Simulation summary

Compound; Symmetry; Case; experiment; Method; Result
half-Heusler TiRhSb; -; -; -; r²SCAN+rVV10; "crystallographic density Dx 8.03 g cm⁻³; energy above the convex hull of competing phases -268 meV per atom; cohesion energy 5.45 eV atom⁻¹"
Cu3SCl; Pm-3m; -; -; r²SCAN; "crystallographic density Dx 5.03 g cm⁻³; cohesion energy 3.35 eV atom⁻¹"
BaSnN2; P212121; no spin; -; r²SCAN; "crystallographic density Dx 6.40 g cm⁻³; cohesion energy 4.16 eV atom⁻¹"
YPtSi; Pnma; -; -; r²SCAN; "crystallographic density Dx 9.27 g cm⁻³; energy above the convex hull of competing phases 8 meV per atom; cohesion energy 6.11 eV atom⁻¹; DOS(EF) 0.41 per eV per atom"
CuAc₂O₄; I4/mmm; -; -; r²SCAN; "crystallographic density Dx 8.75 g cm⁻³; energy above the convex hull of competing phases 17 meV per atom; cohesion energy 5.98 eV atom⁻¹"
NaNi2AlO6; C2/m; -; -; r²SCAN+rVV10; "crystallographic density Dx 4.03 g cm⁻³; cohesion energy 4.91 eV atom⁻¹"
CaNi(SeO₃)₂; P2₁/c; -; -; r²SCAN+U; crystallographic density Dx 4.65 g cm⁻³
TiVF₆; Fm3̄m; -; -; r²SCAN+U; crystallographic density Dx 2.95 g cm⁻³
zinc chromate (ZnCrO₄); Cmcm; -; -; r²SCAN+U; crystallographic density Dx 4.21 g cm⁻³
LiMn₃O₂F₃; C2; -; -; r²SCAN+U; crystallographic density Dx 4.02 g cm⁻³
Th2S3-type titanium(III) oxide; -; -; Ti2O3 (corundum, R-3c): density 4.49 g/cm³; r²SCAN+U; crystallographic density Dx 5.21 g cm⁻³
LaLuTeSe2; Cmcm; -; -; r²SCAN; "crystallographic density Dx 6.80 g cm⁻³; cohesion energy 5.13 eV atom⁻¹"
MgInGaTe4; I-4; -; -; r²SCAN+rVV10; "crystallographic density Dx 5.12 g cm⁻³; energy above the convex hull of competing phases -1 meV per atom; cohesion energy 3.09 eV atom⁻¹"
Cs2CoGaO4; P1; -; -; r²SCAN+rVV10; "crystallographic density Dx 5.42 g cm⁻³; energy above the convex hull of competing phases 23 meV per atom; cohesion energy 4.37 eV atom⁻¹"
Ba₂CoTaO₆; I4/mmm; -; -; r²SCAN+U; "crystallographic density Dx 7.61 g cm⁻³; energy above the convex hull of competing phases 27 meV per atom"
Li8CrO6; P63cm; -; -; r²SCAN; "crystallographic density Dx 2.44 g cm⁻³; energy above the convex hull of competing phases 6 meV per atom; cohesion energy 4.31 eV atom⁻¹"